First-principles data

formula  space group  functional  result
Ca2Cu3Be4Al3  Cmmm  DFT-r2SCAN  density 3.66 g/cm³; energy above competing phases 111 meV/atom; cohesive energy 3.62 eV/atom; states at Fermi level 0.27 per eV per atom
BeAu2O4  I41/a  r²SCAN+rVV10  magnetic moment 0.00 μB/atom